Computed values

Compound & Symmetry & System & Method & Remark & Result \\
\hline
Cs4RhO4 & C2/m & - & r2SCAN+D3(BJ)-ATM & doubtful & direction-averaged hole mass mh (harmonic mean) 2.627 mₑ \\
HfCr3C2N2 & P-1 & - & DFT-PBEsol & doubtful: it relaxed to a cell whose proportions differ from the given one's by over 8% & volume per atom 9.1 Å3/atom \\
ThCr2Si2-type BaRu2As2 & I4/mmm & (101)-oriented surface, 3.9 Å slab & DFT-PBEsol & - & surface energy per unit area 1.39 J m-2 \\
MgHg3SeTe3 & R3m & substitutional S on the Te site (next to 1 Hg and 3 Mg), sublattice concentration 1/12 & SOGGA & - & substitution energy -0.74 eV \\